VO(PO4) in P4/n, at 600 K by r2SCAN+rVV10 -> frequency at which the normalised accumulated lattice thermal conductivity for 100 nm crystallites reaches 50% 140 1/cm, frequency at which the normalised accumulated lattice thermal conductivity for 100 nm crystallites reaches 90% 436 1/cm
AgO3Sb in C2/m, absolute temperature 600 K by r2SCAN -> frequency at which the normalised accumulated lattice thermal conductivity for 100 nm crystallites reaches 50% 83 1/cm, frequency at which the normalised accumulated lattice thermal conductivity for 100 nm crystallites reaches 90% 498 1/cm
SrCaSn in Pnma, at 600 K by r2SCAN -> frequency at which the normalised accumulated lattice thermal conductivity for 100 nm crystallites reaches 50% 45 1/cm, frequency at which the normalised accumulated lattice thermal conductivity for 100 nm crystallites reaches 90% 83 1/cm
Cu2GeHgSe2Te2 in C2, absolute temperature 300 K by r2SCAN+rVV10 -> frequency at which the normalised accumulated lattice thermal conductivity for 100 nm crystallites reaches 50% 42 1/cm, frequency at which the normalised accumulated lattice thermal conductivity for 100 nm crystallites reaches 90% 96 1/cm
Ga2LaO6Y in Pmc2_1, absolute temperature 300 K by r2SCAN -> frequency at which the normalised accumulated lattice thermal conductivity for 100 nm crystallites reaches 50% 74 1/cm, frequency at which the normalised accumulated lattice thermal conductivity for 100 nm crystallites reaches 90% 269 1/cm
BaZrGe2O7 in C2, at 600 K by r2SCAN -> frequency at which the normalised accumulated lattice thermal conductivity for 100 nm crystallites reaches 50% 79 1/cm, frequency at which the normalised accumulated lattice thermal conductivity for 100 nm crystallites reaches 90% 286 1/cm
AlK2NaO3 in Cmme, absolute temperature 600 K by r2SCAN -> frequency at which the normalised accumulated lattice thermal conductivity for 100 nm crystallites reaches 50% 93 1/cm, frequency at which the normalised accumulated lattice thermal conductivity for 100 nm crystallites reaches 90% 432 1/cm
IrSbSe4 in C2/m, absolute temperature 600 K by r2SCAN+rVV10 -> frequency at which the normalised accumulated lattice thermal conductivity for 100 nm crystallites reaches 50% 66 1/cm, frequency at which the normalised accumulated lattice thermal conductivity for 100 nm crystallites reaches 90% 122 1/cm
SrTaO3 in Pnma, at 600 K by r2SCAN -> frequency at which the normalised accumulated lattice thermal conductivity for 100 nm crystallites reaches 50% 146 1/cm, frequency at which the normalised accumulated lattice thermal conductivity for 100 nm crystallites reaches 90% 411 1/cm
PrSF in P4/nmm, at 300 K by r2SCAN -> frequency at which the normalised accumulated lattice thermal conductivity for 100 nm crystallites reaches 50% 83 1/cm, frequency at which the normalised accumulated lattice thermal conductivity for 100 nm crystallites reaches 90% 214 1/cm
HfNiO6Pt in P4_2nm, absolute temperature 300 K by r2SCAN+U -> frequency at which the normalised accumulated lattice thermal conductivity for 100 nm crystallites reaches 50% 76 1/cm, frequency at which the normalised accumulated lattice thermal conductivity for 100 nm crystallites reaches 90% 191 1/cm
BO3Y in P-1, absolute temperature 300 K by r2SCAN -> frequency at which the normalised accumulated lattice thermal conductivity for 100 nm crystallites reaches 50% 83 1/cm, frequency at which the normalised accumulated lattice thermal conductivity for 100 nm crystallites reaches 90% 229 1/cm
F2Mg3O4Si in Pnma, absolute temperature 300 K by r2SCAN -> frequency at which the normalised accumulated lattice thermal conductivity for 100 nm crystallites reaches 50% 114 1/cm, frequency at which the normalised accumulated lattice thermal conductivity for 100 nm crystallites reaches 90% 246 1/cm
Ca2O5Te in C2/c, absolute temperature 300 K by r2SCAN -> frequency at which the normalised accumulated lattice thermal conductivity for 100 nm crystallites reaches 50% 90 1/cm, frequency at which the normalised accumulated lattice thermal conductivity for 100 nm crystallites reaches 90% 313 1/cm
CsHoTe3Zn in Cmcm, absolute temperature 300 K by r2SCAN+rVV10 -> frequency at which the normalised accumulated lattice thermal conductivity for 100 nm crystallites reaches 50% 36 1/cm, frequency at which the normalised accumulated lattice thermal conductivity for 100 nm crystallites reaches 90% 86 1/cm
MgSe2 in Pnnm, absolute temperature 300 K by r2SCAN -> frequency at which the normalised accumulated lattice thermal conductivity for 100 nm crystallites reaches 50% 70 1/cm, frequency at which the normalised accumulated lattice thermal conductivity for 100 nm crystallites reaches 90% 115 1/cm
ZrS2 in Fd-3m, at 300 K by r2SCAN -> frequency at which the normalised accumulated lattice thermal conductivity for 100 nm crystallites reaches 50% 60 1/cm, frequency at which the normalised accumulated lattice thermal conductivity for 100 nm crystallites reaches 90% 98 1/cm
FeGa2Se4 in P-42m, at 600 K by r2SCAN -> frequency at which the normalised accumulated lattice thermal conductivity for 100 nm crystallites reaches 50% 52 1/cm, frequency at which the normalised accumulated lattice thermal conductivity for 100 nm crystallites reaches 90% 103 1/cm
Cu2S4SiZn in Pc, absolute temperature 300 K by r2SCAN -> frequency at which the normalised accumulated lattice thermal conductivity for 100 nm crystallites reaches 50% 51 1/cm, frequency at which the normalised accumulated lattice thermal conductivity for 100 nm crystallites reaches 90% 82 1/cm
Ba2GeSe4 in Ama2, at 600 K by r2SCAN+rVV10 -> frequency at which the normalised accumulated lattice thermal conductivity for 100 nm crystallites reaches 50% 31 1/cm, frequency at which the normalised accumulated lattice thermal conductivity for 100 nm crystallites reaches 90% 110 1/cm
Sc2Te3 in Fddd, absolute temperature 300 K by r2SCAN+rVV10 -> frequency at which the normalised accumulated lattice thermal conductivity for 100 nm crystallites reaches 50% 44 1/cm, frequency at which the normalised accumulated lattice thermal conductivity for 100 nm crystallites reaches 90% 122 1/cm
Cd2Hg2MgTe5 in I-4m2, absolute temperature 300 K by r2SCAN+rVV10 -> frequency at which the normalised accumulated lattice thermal conductivity for 100 nm crystallites reaches 50% 43 1/cm, frequency at which the normalised accumulated lattice thermal conductivity for 100 nm crystallites reaches 90% 81 1/cm
Fe2InO6Sn in P1, absolute temperature 300 K by r2SCAN+U -> frequency at which the normalised accumulated lattice thermal conductivity for 100 nm crystallites reaches 50% 83 1/cm, frequency at which the normalised accumulated lattice thermal conductivity for 100 nm crystallites reaches 90% 214 1/cm
O3S4Sr3V2 in P6_3, absolute temperature 300 K by r2SCAN -> frequency at which the normalised accumulated lattice thermal conductivity for 100 nm crystallites reaches 50% 44 1/cm, frequency at which the normalised accumulated lattice thermal conductivity for 100 nm crystallites reaches 90% 215 1/cm
As2K2V in Ibam, absolute temperature 300 K by r2SCAN+rVV10 -> frequency at which the normalised accumulated lattice thermal conductivity for 100 nm crystallites reaches 50% 51 1/cm, frequency at which the normalised accumulated lattice thermal conductivity for 100 nm crystallites reaches 90% 274 1/cm
Bi2O5Si in C2/c, absolute temperature 300 K by r2SCAN -> frequency at which the normalised accumulated lattice thermal conductivity for 100 nm crystallites reaches 50% 59 1/cm, frequency at which the normalised accumulated lattice thermal conductivity for 100 nm crystallites reaches 90% 397 1/cm
Cu2EuF8Na in I422, absolute temperature 300 K by r2SCAN -> frequency at which the normalised accumulated lattice thermal conductivity for 100 nm crystallites reaches 50% 54 1/cm, frequency at which the normalised accumulated lattice thermal conductivity for 100 nm crystallites reaches 90% 184 1/cm
β-CoO4S, absolute temperature 300 K by r2SCAN+U -> frequency at which the normalised accumulated lattice thermal conductivity for 100 nm crystallites reaches 50% 82 1/cm, frequency at which the normalised accumulated lattice thermal conductivity for 100 nm crystallites reaches 90% 222 1/cm
Ca2S3Sr in P-3m1, absolute temperature 300 K by r2SCAN -> frequency at which the normalised accumulated lattice thermal conductivity for 100 nm crystallites reaches 50% 114 1/cm, frequency at which the normalised accumulated lattice thermal conductivity for 100 nm crystallites reaches 90% 212 1/cm
O12PtSr4Ti3 in P4/m, absolute temperature 300 K by r2SCAN -> frequency at which the normalised accumulated lattice thermal conductivity for 100 nm crystallites reaches 50% 160 1/cm, frequency at which the normalised accumulated lattice thermal conductivity for 100 nm crystallites reaches 90% 352 1/cm
Ba3Fe2O9Te in P6_3mc, absolute temperature 600 K by r2SCAN+U -> frequency at which the normalised accumulated lattice thermal conductivity for 100 nm crystallites reaches 50% 57 1/cm, frequency at which the normalised accumulated lattice thermal conductivity for 100 nm crystallites reaches 90% 232 1/cm
Bi2MgSe4 in R-3m, absolute temperature 300 K by r2SCAN+rVV10 -> frequency at which the normalised accumulated lattice thermal conductivity for 100 nm crystallites reaches 50% 47 1/cm, frequency at which the normalised accumulated lattice thermal conductivity for 100 nm crystallites reaches 90% 116 1/cm